Simulation summary

Within derived from the study of a defect (r2SCAN, against HSE06's band edges), and from the study of self-trapping (r2SCAN, with the carrier's self-interaction removed), Ca₃Al₃Ge₂TaO₁₄ in P321 is found to have a reaction energy for replacement of a hole by a proton of -1.36 eV.
Within DFT-r2SCAN, Sc₆Os₆Ga₁₆Al in Fm3̄m is found to have a modulus of rigidity of 68 GPa and an elastic modulus (E) of 172 GPa.
Within r2SCAN+rVV10, K₂Bi₂Ti₃O₁₀ in Aea2 is found to have a magnetic moment per atom of 0.00 μB/atom.
Within r2SCAN+D4, the (401) surface of As2Se2S in C2/m is found to have an E_surf of 0.19 J m-2.
Within DFT-r2SCAN, Bi₃SeBr₇ in P3m1 is found to have a bulk modulus K of 10 GPa.
NaLiMg₂Zn₂Al₂Te₈ in P4̄ was studied in DFT-r2SCAN, where its formation energy per atom equals -0.80 eV/atom.
The (100) surface of Hf5N4Te4 in P2/m was studied in DFT-PBEsol, where its E_surf equals 0.39 J m-2.
Within DFT-r2SCAN, a (0001)-oriented Be₆BN₄ surface in P3m1 is found to have an E_surf of 1.97 J m-2.
Within DFT-r2SCAN, TaSi2AsP3 in Pnma is found to have a modulus of rigidity of 26 GPa and an elastic modulus (E) of 65 GPa.
Within DFT-r2SCAN, Ti₃O in P6₃/mmc is found to have a formation energy per atom of -1.42 eV/atom.
MgBe₃S₄ in P6₃mc was studied in DFT-HSE06, where its formation energy per atom equals -1.23 eV/atom.
Within the study of adsorption in HSE06+D4 (starting from r2SCAN's structures), a (001)-oriented Ba₂TiS₄ surface in Pnma (slab: large) is found to have a HSE06-D4 Ead of H of 0.75 eV.
Within DFT-r2SCAN, a (101)-oriented Sc₄Co₂GaGe surface in P4/mmm is found to have an E_surf of 1.74 J m-2.
Hf2B2O7 in P41212 was studied in DFT-r2SCAN, where its calculated density equals 7.85 g cm⁻³ and its cohesive energy per atom equals 7.23 eV/atom.
Within r2SCAN+rVV10, LiAgP₂S₆ in C2/m is found to have a calculated density of 2.96 g cm⁻³, a decomposition energy (negative if stable) of 8 meV atom⁻¹ and a cohesive energy per atom of 3.49 eV/atom.
Within DFT-r2SCAN, a (114)-oriented Au₇Cd surface in I4/mmm (slab: large) is found to have an E_ads(H) from r2SCAN of 0.13 eV, an E_ads(O) from r2SCAN of 1.76 eV and a hydrogen adsorption energy minus oxygen adsorption energy with the r2SCAN meta-GGA functional of -1.63 eV.